[r2SCAN+rVV10] hydroxylated α-cristobalite SiO2(101) (single silanols, 4.9 OH/nm²), band of the O-H stretch of hydrogen-bonded OH bonded to Si (the lower in wavenumber of 2 such; one mode per cell) at the reacting site after the step O-H* + RuCpEt(CO)2 → O-Ru(C5H5)(CO)2* + C2H6, supercell cross-section 1.6 nm² (remark: not checked against measurements; the product may have lower forms): infrared intensity I_⊥ (per cell, field perpendicular to the surface plane) = 23 km/mol
[DFT-PBEsol] otherwise H-covered Si(110), band of the Ge-Si stretch of SiH2 bonded to C and Ge (one mode per cell) at the reacting site after the step SiH3CH3(g) → SiH2CH3* + H* (at two bonded surface atoms (bare Ge and bare Ge)), 1.3 nm² cell (remark: not checked against measurements; the product may have lower forms; less sure, as it couples to atoms that were held; rough, from few k-points): IR intensity per cell summed over both in-plane directions = 0.3 km/mol